{"formula": "KLiPo", "sg": "P4/nmm", "xc": "r2SCAN+rVV10", "calculated density [g/cm^3]": 4.45, "energy relative to competing phases [meV/atom]": -65, "E_coh [eV per atom]": 2.76}
{"formula": "(NO₂)(ClF₂)", "sg": "#10", "xc": "HSE06", "theoretical minimum direct energy gap [eV]": 3.59}
{"formula": "MnAgAs", "sg": "#129", "xc": "r2SCAN", "energy relative to competing phases [meV/atom]": 77}
{"formula": "Cs₄PbSe₃", "sg": "#38", "xc": "PBE", "mean atomic volume [Å^3/atom]": 47}
{"formula": "Ti₄NiH₅", "sg": "#119", "xc": "r2SCAN", "mean atomic volume [Å^3/atom]": 9}
{"formula": "palladium triphosphide", "sg": "#204", "xc": "r2SCAN", "r.m.s. velocity on the Fermi surface [10⁵ m/s]": 2.81}
{"formula": "Pb2WO5", "sg": "C2/c", "xc": "r2SCAN", "mean atomic volume [Å^3/atom]": 15}
{"formula": "cubic dipotassium hexaiodoplatinate", "xc": "r2SCAN+rVV10", "E_form [eV per atom]": -0.9}
{"formula": "Ca₃MgN", "sg": "#194", "xc": "PBEsol", "line resistivity at 8 nm linewidth and 300 K (square cross-section) [μΩ-cm]": 42.4}
{"formula": "LaNiSb", "sg": "P63/mmc", "case": "compare: mixture", "xc": "LDA against the same mixture", "formation energy with respect to competing phases (LDA) [meV/atom]": -48}
{"formula": "Ho₂InGe₂", "sg": "#127", "xc": "a learned potential, Reuss's bound at 300 K, on a structure that the potential relaxed and DFT didn't", "Reuss-averaged bulk modulus BR at 300 K (ML potential) [GPa]": 70.2}
{"formula": "Al₂TeO₆", "sg": "#162", "xc": "r2SCAN+rVV10", "total magnetic moment per atom [Bohr magnetons per atom]": 0.0}
{"formula": "NbCBr", "sg": "#59", "xc": "HSE06", "theoretical bandgap energy [eV]": 0.0}
{"formula": "alpha-diantimony tritelluride", "case": "temperature: 600, doping: 21", "xc": "r2SCAN", "dual-sign Seebeck coefficient at 600 K [uV/K]": 0}
{"formula": "OsSi", "sg": "Pm-3m", "xc": "phonons alone in r2SCAN, at 300 K", "r2SCAN electron mean free path at 300 K [nm]": 38.5}
{"formula": "BaHgSnS₄", "sg": "#40", "xc": "r2SCAN", "ε∞ (r2SCAN)": 5.38}